Task: estimate the DFT-r2SCAN result for a Ga atom (with a share of the trapped electrons; neighbours O at 1.82, 1.91 and 2.03 Å; nearest metal Zn at 2.49 Å; 2.35 Å from the defect) at an O vacancy (charge 0; the missing O was bonded to 2 Ga and 1 Zn; nearest metals Ga at 2.1 Å, Ga at 2.4 Å, Zn at 2.6 Å, In at 3.6 Å and In at 3.6 Å) in low-density amorphous InGaZnO4 (4.75 g/cm³) (remark: not checked against measurements; a learned potential made the glass; with the core hole its sign may differ).
Answer: initial-state Ga 1s binding energy relative to the average for gallium in the defect-free film 0.47 eV and Ga 1s binding energy shift in the initial-state approximation, relative to the same atom without the defect 0.21 eV